DFT results

GaAl2B2N5 (Imm2) / HSE / calculated lowest direct bandgap: 4.147 eV
AgTlI2 (I4/mcm), under 2 GPa / DD-r2SCANH / calculated lowest direct bandgap: 2.404 eV
MgSiO3 (Ibam) / evGW@r2SCAN / calculated lowest direct bandgap: 8.577 eV [measured: MgSiO3 (enstatite, Pbca): band gap 8.8 eV (300 K, normal-incidence specular reflectance)]
NaLi2LaBi2 (P-3m1), at the lattice parameters of NaLi2LaSb2 / HSE / calculated lowest direct bandgap: 1.260 eV
Li5PSe (P4/mmm) / MS0 / calculated lowest direct bandgap: 2.753 eV
Cd2Hg2SeS2Te (Pm), +1% uniaxial strain parallel to [010] / HSE / calculated lowest direct bandgap: 0.362 eV
CsRbTe2 (Pmc21), biaxially strained by -1% in the (001) plane / DFT-LDA / calculated lowest direct bandgap: 0.992 eV
CaZn2PBr3 (Pm) / DFT-LDA / calculated lowest direct bandgap: 1.588 eV